Calculated properties

At the GGA-PBEsol level, lithium zinc thiophosphate in I-4, no. 82 shows a softest optical mode frequency at q = 0 (negative if unstable) of 79.18 cm^-1, a mean κ_lat (T = 300 K) of 3.842 W/(m·K), a lattice thermal conductivity perpendicular to the c axis at room temperature of 3.536 W/(m·K), a κL,c(300 K) of 4.452 W/(m·K) and an average κL at room temperature (isotopically pure) of 3.873 W/(m·K).